Computed values

HSE06 hybrid DFT run on interstitial H near the interface of Al2O3 on As-terminated In0.5Ga0.5As(001), 1.6 Å into the In0.5Ga0.5As from interface 2, the lower As-terminated (001) face of In0.5Ga0.5As against Al2O3, bonded to 1 As at charge +1, bonded to 1 As at charge -1 (remark: one site in one model; shallow levels aren't counted) finished: charge state stable throughout the band gap of In0.5Ga0.5As = 1 e